First-principles data

Calculations on rhombohedral intermetallic CaSn2 [R-3m] with r²SCAN yield a density of states within about 0.4 eV of the Fermi energy of 0.187 states/eV per atom.

With MS-B86bl, we obtain for hexagonal intermetallic MoAl5 [P6322] a density of states within about 0.4 eV of the Fermi energy of 0.193 states/eV per atom.

With PBEsol, we obtain for Re replacing Ta (ReTa) in C40 TaSi2 [P6422] (substitution level 1/18) a density of states within about 0.4 eV of the Fermi energy of 0.296 states/eV per atom.

Calculations on Zr substituting for Hf in Y2HfN3 [P-3m1] (1 in 4) with HSE06 yield a density of states within about 0.4 eV of the Fermi energy of 0.158 states/eV per atom.

Calculations on Fe replacing Cu (FeCu) in tetragonal intermetallic TiWNiCu [P4mm] (substitution level 1/8) with r2SCAN+rVV10 yield a density of states within about 0.4 eV of the Fermi energy of 0.764 states/eV per atom, a degree of spin polarisation around E_F of 9.83 % and a highest spin magnetic moment among all atomic sites of 1.923 μ_B.

With MS2, we obtain for a neutral Hf vacancy in Mg3Hf3Zr [P63/m] (28-atom cell) a density of states within about 0.4 eV of the Fermi energy of 0.869 states/eV per atom.

With r2SCAN+rVV10, we obtain for CoNiCu3 [Cm] a density of states within about 0.4 eV of the Fermi energy of 0.633 states/eV per atom, a degree of spin polarisation around E_F of -42.65 % and a highest spin magnetic moment among all atomic sites of 1.932 μ_B.

With r2SCAN+D3(BJ)+SOC, we obtain for Zr substituting for Ti (7-fold site) in Ti5Se4 [I4/m] (1 in 15) a density of states within about 0.4 eV of the Fermi energy of 0.740 states/eV per atom.

Calculations on neutral antisite Pt on the Si sublattice (PtSi) in tetragonal lanthanum platinum zinc silicide LaPt2ZnSi [P4/nmm] (30 atoms/cell) with PBEsol yield a density of states within about 0.4 eV of the Fermi energy of 0.607 states/eV per atom.

With optPBE-vdW, we obtain for tetragonal intermetallic Mg2Pt9Sn [P4/mmm] a density of states within about 0.4 eV of the Fermi energy of 0.727 states/eV per atom.

With rev-vdW-DF2, we obtain for a neutral vacant Zr site (VZr) (site 2 of 3) in trigonal Zr3S4Te2 [P3m1] (36 atoms/cell) (remark: doubtful: the cell, or its vacuum, may be too small for this result) a density of states within about 0.4 eV of the Fermi energy of 0.277 states/eV per atom.

With r²SCAN, we obtain for Bi substituting for Se (next to 3 Cu and 1 Ge) in orthorhombic Cu2GeSe3 [Imm2] (1 in 15) a density of states within about 0.4 eV of the Fermi energy of 0.244 states/eV per atom.

Calculations on Hf replacing Nb (HfNb) in hexagonal intermetallic Nb2CrFe3 [P63/mmc] (substitution level 1/12) with WC (remark: doubtful) yield a density of states within about 0.4 eV of the Fermi energy of 1.330 states/eV per atom, a degree of spin polarisation around E_F of -8.51 %, a total spin magnetic moment of the cell of 21.46 μ_B and a highest spin magnetic moment among all atomic sites of 1.572 μ_B.

Calculations on neutral antisite Zr on the Nb sublattice (ZrNb) in trigonal zirconium titanium niobium nitride Zr4TiNbN6 [P3m1] (48 atoms/cell) with PBEsol yield a density of states within about 0.4 eV of the Fermi energy of 0.355 states/eV per atom.

Calculations on Ag substituting for Cu (site 2 of 3) in SrCa2Cu9 [C2/m] (1 in 27) with MS1 yield a density of states within about 0.4 eV of the Fermi energy of 0.412 states/eV per atom.

With TM, we obtain for orthorhombic hafnium cobalt germanide HfCoGe [Pnma] a density of states within about 0.4 eV of the Fermi energy of 0.686 states/eV per atom.

With HSE06, we obtain for a neutral Zr-on-Nb antisite in ZrNb2P [Cmcm] (24-atom cell) a density of states within about 0.4 eV of the Fermi energy of 0.393 states/eV per atom.

With PBEsol, we obtain for tetragonal intermetallic Mg2TiPd9 [P4/mmm] a density of states within about 0.4 eV of the Fermi energy of 0.832 states/eV per atom.

Calculations on a neutral Sb vacancy (site 1 of 2) in In3NPSb [Cm] (36-atom cell) with LDA yield a density of states within about 0.4 eV of the Fermi energy of 0.128 states/eV per atom.

With HSE06, we obtain for a neutral Bi vacancy in Ca4Bi2Sb [I-42d] (28-atom cell) a density of states within about 0.4 eV of the Fermi energy of 0.312 states/eV per atom.

With r2SCAN+rVV10, we obtain for trigonal strontium iron chromium oxide SrFeCr2O8 [P-3m1] a density of states within about 0.4 eV of the Fermi energy of 0.256 states/eV per atom, a degree of spin polarisation around E_F of -99.23 % and a highest spin magnetic moment among all atomic sites of 3.784 μ_B.

With HISS+SOC, we obtain for monoclinic MoReS3Te [Pm] a density of states within about 0.4 eV of the Fermi energy of 0.402 states/eV per atom.

With r2SCAN+rVV10+SOC, we obtain for Pb replacing In (PbIn) in tetragonal intermetallic LaAuZn2In [I-4m2] (substitution level 1/5) a density of states within about 0.4 eV of the Fermi energy of 0.554 states/eV per atom.

With HSE06, we obtain for La replacing Ba (LaBa) (20-fold site) in monoclinic intermetallic BaPt3 [C2/m] (substitution level 1/9) a density of states within about 0.4 eV of the Fermi energy of 0.451 states/eV per atom.

With HSE06, we obtain for a neutral Ag interstitial in Ag2CuSnSe4 [I-4] (32-atom cell) a density of states within about 0.4 eV of the Fermi energy of 0.415 states/eV per atom.

Calculations on orthorhombic hafnium zirconium chromium nitride Hf2ZrCrN4 [Pmmm] with LDA yield a density of states within about 0.4 eV of the Fermi energy of 0.405 states/eV per atom, a degree of spin polarisation around E_F of 7.22 % and a highest spin magnetic moment among all atomic sites of 2.219 μ_B.

With rSCAN, we obtain for tetragonal intermetallic RhSn2 [I4/mcm] a density of states within about 0.4 eV of the Fermi energy of 0.355 states/eV per atom.

With LDA, we obtain for Ge replacing In (GeIn) (site 2 of 3) in orthorhombic intermetallic Ba2Zn3In4Ga [C222] (substitution level 1/12) a density of states within about 0.4 eV of the Fermi energy of 0.374 states/eV per atom.

With r²SCAN, we obtain for tetragonal intermetallic V2CrCo [P4/mmm] (remark: doubtful) a density of states within about 0.4 eV of the Fermi energy of 0.765 states/eV per atom, a degree of spin polarisation around E_F of 64.07 % and a highest spin magnetic moment among all atomic sites of 1.257 μ_B.

Calculations on a neutral vacant Mo site (VMo) in C15 HfMo2 (24 atoms/cell) with HSE06 yield a density of states within about 0.4 eV of the Fermi energy of 0.599 states/eV per atom.

Calculations on a neutral vacant Ru site (VRu) (next to 5 Rh and 7 Ru) in hexagonal intermetallic Ru4Rh3 [P63/m] (28 atoms/cell) with PBEsol yield a density of states within about 0.4 eV of the Fermi energy of 1.041 states/eV per atom.

With HSE06, we obtain for a neutral Ti-on-Nb antisite in TiNbZn4 [F-43m] (24-atom cell) a density of states within about 0.4 eV of the Fermi energy of 0.761 states/eV per atom.